Calculated properties

Compound	Space group	Case	Method	Frequency below which heat is carried (50%) [cm-1]	Frequency below which heat is carried (90%) [cm-1]
CaAlO(BO$_{3}$)	Ccc2	at 300 K	r2SCAN	62	340
Co$_{5}$PtS$_{8}$	F$\bar{4}$3m	at 300 K	r2SCAN	50	186